Calculated properties

When unstrained ZrO2 (tetragonal, P42/nmc) is measured, the band gap is 5.8 eV. With GW (G0W0 from PBE), we obtain for t-ZrO2 (under uniaxial strain of +2% in the [100] direction) a calculated band gap of 5.42 eV. Calculations on AlZnCuMn (No. 99) (4 GPa) with PBE yield a calculated band gap of 0.00 eV.